| Crystal | Symmetry | Case | Functional | Remark | E_surf [J/m²] |
|---|---|---|---|---|---|
| Ta2Ni5 | Ibam | (110) facet, 11.0 Å slab | MS0 | doubtful: it includes the strain energy of another functional's geometry | 2.46 |
| Ba2ZnAl | R3m | (11-20) facet, 8.9 Å slab | DFT-PBEsol | - | 0.55 |
| BaIr2B2 | I4/mmm | (101) surface, 11.1 Å film | DFT-PBEsol | - | 1.68 |
| La4SnSe3 | I4/mmm | (100) facet, 12.3 Å slab | PET-MAD-S 1.6 (machine-learned potential) | - | 0.53 |
| AuBiAs | P213 | (001) surface, 9.8 Å film | BEEF-vdW | doubtful: it includes the strain energy of another functional's geometry | 0.37 |
| ordered RuGe0.5Si0.5 | Fm-3m | (110) facet, 4.2 Å slab | TM | doubtful: it includes the strain energy of another functional's geometry | 2.08 |
| Ta5W | P4/mmm | (110) facet, 9.2 Å slab | PET-OMat-S (machine-learned potential) | - | 2.35 |
| Zr3Fe | P4/mmm | (110) surface, 6.8 Å film | DFT-PBEsol | - | 1.75 |
| GeHfO3 | R3m | (11-20) surface, 5.8 Å film | DFT-HSE06 | - | 0.56 |
| Nb2Co2In | P4/mbm | (101) facet, 7.0 Å slab | DFT-r2SCAN | - | 2.17 |
| Bi2OSF2 | Pmc21 | (110) facet, 10.3 Å slab | vdW-DF3-opt2 | doubtful: it includes the strain energy of another functional's geometry | 0.53 |
| Hf4Zr2CN5 | C2/m | (010) surface, 4.8 Å film | DFT-r2SCAN | - | 3.12 |
| Hf2Zr3Rh3 | Immm | (100) surface, 8.5 Å film | SevenNet-0 (machine-learned potential) | - | 1.83 |
| ordered Cd0.5Zn0.5S | Pmn21 | (100) facet, 7.9 Å slab | PBEsol+U | doubtful: it includes the strain energy of another functional's geometry | 0.38 |
| Ta5W3 | P4/mmm | (110) facet, 4.6 Å slab | DFT-r2SCAN | - | 2.91 |
| W2RuPt | I4/mmm | (100) facet, 7.8 Å slab | DFT-PBEsol | - | 3.56 |
| Au2AgZn | R-3m | (10-10) facet, 8.4 Å slab | SG4 | doubtful: it includes the strain energy of another functional's geometry | 1.10 |
| NiNbO4 | C2/m | (001) facet, 12.2 Å slab | DFT-PBEsol | doubtful | 0.81 |
| Ir2Ni3 | R-3m | (10-11) surface, 4.5 Å film | PET-OMat-S (machine-learned potential) | - | 2.39 |
| HfZr2Co3 | P-3m1 | (10-10) facet, 7.7 Å slab | DFT-PBEsol | - | 2.01 |
| NbW4 | C2/m | (100) facet, 19.4 Å slab | DFT-HSE06 | doubtful: it includes the strain energy of another functional's geometry | 3.85 |
| Zn4Al3 | P63/m | (0001) facet, 4.6 Å slab | DFT-r2SCAN | - | 0.63 |
| ZrTe2 | C2/m | (110) surface, 10.7 Å film | DFT-PBEsol | - | 0.73 |
| K2MgGeSe4 | I-42m | (100) surface, 11.9 Å film | DFT-HSE06 | - | 0.20 |